Calculated properties

We ran DFT (PBEsol) on hexagonal Al₃Ag₂CuY₃ (P-62m) and found that its V/N is 20.0 Å³/atom.

When tetragonal AlPt₇Ge₂ (I4/mmm) is calculated with r2SCAN+D3(BJ)-ATM, the V/N is 15.7 Å³/atom.

We ran DFT (r2SCAN) on orthorhombic Sn₂Cu₂La₃ (Immm) and found that its V/N is 27.6 Å³/atom.

When monoclinic Cu₂Ba₃Si₄ (C2/m) is calculated with PET-OMat-S (machine-learned potential), the V/N is 25.4 Å³/atom.